Within HSE, Lu2BiSbO6 [R3] (remark: doubtful: it includes the strain energy of another functional's geometry) is found to have a mixing enthalpy with respect to R3c LuBiO3 and R3c LuSbO3 of 6.785 meV/atom.